First-principles data

Task: estimate the MACE-MPA-0 (machine-learned potential) result for HfTa5Mo4 (101) (P4/mmm) (6.3 Å thick).
Answer: surface energy γ 2.86 J m⁻²

Q: What does HISS give for ScIrO4 (001) (P21/c) (10.5 Å thick) (remark: doubtful: it includes the strain energy of another functional's geometry)?
A: The surface energy γ is 1.33 J m⁻².